Calculated properties

Crystal  Space group  System  Theory  Result
InGaP2  P3m1  -  DFT (PBE)  lattice constant a 4.041 Å; lattice constant c 13.36 Å; density ρ 4.332 g/cc; mean NN distance 2.450 Å
ordered Mg0.5Hg0.5Se  P3m1, trigonal  -0.75% uniaxial strain along [1-100]  SevenNet-l3i5 (machine-learned potential)  lowest ω_opt(Γ) (< 0 if imaginary) 38.40 cm⁻¹
NiPd3Ge4  Pm, monoclinic  -  r2SCAN meta-GGA  density of states within about 0.2 eV of the Fermi energy 0.262 states/eV per atom
Pb3GeSe4  Pm-3m, cubic  on the lattice of Ba3GeSe4  DFT (PBEsol)  K0 21 GPa